orthorhombic NaAlPoTe [Ima2] by hybrid DFT (HSE06) => calculated band gap Eg 1.76 eV
tetragonal Au2CuSbSe4 [I-42m] by DFT-PBEsol => calculated band gap Eg 0.00 eV
hexagonal Zr3RhCu2Al3 [P-62m] by hybrid DFT (HSE06) => calculated band gap Eg 0.00 eV
cubic FeIr7 [Fm-3m], at 10 GPa by DFT (r2SCAN) (remark: not the ground state) => calculated band gap Eg 0.00 eV